First-principles data

disilicon dinitride oxide (Si₂N₂O), struck O lattice atom, Si2N2O-type structure (a > b > c), 2 Si neighbours, 200 atoms, 0 K, knock-on launched ≈3° from [010], 74° off the nearest bonded-neighbour direction, 1.6 Å impact parameter with the Si atom 0.4 Å ahead, single 18.8 eV recoil / r²SCAN molecular dynamics / recoil atom kinetic energy after 2.99 fs 18.17 eV / recoil atom kinetic energy after 3.74 fs 17.85 eV / recoil atom kinetic energy after 6 fs 16.43 eV / recoil atom kinetic energy after 8.33 fs 14.13 eV / recoil atom kinetic energy after 12.53 fs 9.32 eV / recoil atom kinetic energy after 18.79 fs 5.66 eV
tungsten(IV) sulfide (WS₂), struck W lattice atom, 2H phase, S coordination 6, 150 atoms, 0 K, r2SCAN+rVV10 a and c, recoil ~3° from the direction opposite one bond, 42° from the nearest bond, polar angle 47° from c, impact parameter 1.3 Å relative to the S atom 3.8 Å ahead, one trajectory, recoil energy 20.6 eV / r²SCAN molecular dynamics / recoil atom kinetic energy after 10.18 fs 17.71 eV / recoil atom kinetic energy after 12.79 fs 16.26 eV / recoil atom kinetic energy after 18.38 fs 13.04 eV / recoil atom kinetic energy after 27.92 fs 9.26 eV / recoil atom kinetic energy after 44.32 fs 6.92 eV / recoil atom kinetic energy after 61.82 fs 5.14 eV